DFT results

Q: What does DFT (PBEsol) give for Nb (space group Fm-3m) (remark: doubtful: the cell is unstable against strain in DFT)?
A: The elastic constant C11 is -26.24 GPa, the elastic constant C12 is 277.4 GPa and the elastic constant C44 is -67.31 GPa.